Calculated properties

We ran LDA on the orthorhombic TiCuB(001) surface [Cmcm] (6.0 Å slab) and found that its work function is 4.4 eV.
When P substituting for S (site 7 of 9) in Hf3Zr2S9Se [P3m1] (1 in 27) is calculated with rVV10 (remark: doubtful), the substitution energy is 2.8 eV.
We ran PBEsol on the orthorhombic CuZn₃Ga(010) surface [Cmcm] (17.2 Å slab) and found that its theoretical band gap is 0.0 eV.
When bromine incorporated on the selenium sublattice (BrSe) (site 2 of 2) in rhombohedral Y₈GaSe₄S₃ [R-3m] (on 1 of 8 sublattice sites) is calculated with r2SCAN, the lattice constant a is 8.020 Å, the lattice constant c is 20.08 Å, the mean distance from the doped site to its 6 nearest neighbours is 3.063 Å and the change in volume per atom is 0.434 %.